DFT results

formula  space group  system  theory  remark  result  observed
VAlO3  R32, No. 155  -  MACE-MPA-0 (machine-learned potential)  -  single-crystal elastic constant C44 80.40 GPa  -
WO3  Pbca, No. 61  under uniaxial strain of +2% in the [001] direction  PET-OMat-S (machine-learned potential)  doubtful  strain energy Es 4.243 meV atom⁻¹; tension-positive uniaxial stress 4.114 GPa  -
CsCl-type CuZr  -  under uniaxial strain of -1.6% in the [110] direction  DFT (PBEsol)  doubtful  mean ε_trans 0.654 %  -
ScCu2InO4  C2/m, No. 12  -  LDA+U  -  electron effective mass 0.47 mₑ  -
Sr2HfZrO6  P4/mmm  at 5 GPa  DFT (PBEsol)  -  volume per atom 14 Å^3/atom  -
NiAl  R-3m, No. 166  (0001)-plane biaxial strain: -0.8%  DFT (PBEsol)  -  near-Fermi-level density of states (DOS, window half-width ≈ 0.2 eV) 0.415 states/eV per atom; ⟨vF⟩ 6.138 10⁵ m/s  -
PtRhAl4  P4/mmm, No. 123  under uniaxial strain of +1.5% in the [100] direction  RPBE  -  theoretical Eg 0.0 eV  -
rhombohedral KNbO3  R3m, No. 160  4 GPa  DFT (PBEsol)  -  static εr 67  KNbO3 (Amm2) at ambient pressure: static permittivity = 700 (293 K, approximate value)
KP2  Fd-3m, No. 227  -  PBE+D3(BJ)  -  volume per atom 19 Å^3/atom  -
Ca6MnN5  P63/mcm  spins alternating (0001) planes  DFT (PBE)  doubtful: it includes the strain energy of another functional's geometry  ΔE vs. FM start -3.01 meV per Mn atom  -
ordered Nb0.5Ta0.5  R-3m, No. 166  -  PET-OMat-S (machine-learned potential)  -  formation energy from the elements 0.3 eV per atom  -
LiTi3O4  Cmmm, No. 65  15 GPa  r2SCAN meta-GGA  -  near-Fermi-level density of states (DOS, window half-width ≈ 0.2 eV) 0.387 states/eV per atom  -
PbFeCO2  P4/mmm, No. 123  -  DFT (PBE)  -  volume per atom 12 Å^3/atom  -
C2Si  P3m1  -1.2% biaxial strain in the (0001) plane  DFT (PBE)  without LO-TO splitting  ω_max(Γ) 1111 1/cm  -
NaLiHgTe2  P-4m2  -  r2SCAN meta-GGA  -  directional harmonic mean hole mass ⟨1/mh*⟩⁻¹ 0.301 mₑ  -
RbAuSe  Cmcm  +0.8% biaxial strain in the (100) plane  PW91  -  directional harmonic mean hole mass ⟨1/mh*⟩⁻¹ 0.919 mₑ; strain energy Es 0.491 meV atom⁻¹; average in-plane stress (tensile positive) 0.256 GPa  -